Formula	System	Theory	Remark	log10 θ_mol,eq (fractional, non-reactive) at 250 °C
methyl-functionalized amorphous SiO2 (model of SiOCH) with 2.8 Si-CH3/nm² and 1.4 OH/nm²	WF6 adsorbed, 1.45 nm² cell, gas at 10 Pa	transition-state theory on r2SCAN+rVV10	not checked against measurements; one patch of a glass that a learned potential made; the slab may have a lower form	-7.5